SnGeSi2O8 (space group Pmmm, #47) was studied in rigid-ion Morse (force field), where its volume equals 9.5 Å3/atom. Rb2SeBr3Cl3 (space group R-3m, #166) was studied in r²SCAN+D3(BJ), where its volume equals 29.9 Å3/atom.